Computed values

| compound | system | functional | remark | oxygen-17 quadrupolar coupling C_Q [MHz] |
|---|---|---|---|---|
| melt-quenched amorphous InGaZnO$_4$ (quench rate 3 K/ps) | O atom (bonded to 2 In and 2 Ga; 2.75 Å from the defect) at interstitial H (charge -1; as H on metal; nearest metals Ga at 1.7 Å, Zn at 1.8 Å, Ga at 2.5 Å, In at 2.9 Å and In at 3.2 Å) | HSE06 on r2SCAN geometries | such values missed their lab check; a learned potential made the glass; usually not the lowest form at this charge | -1.05 |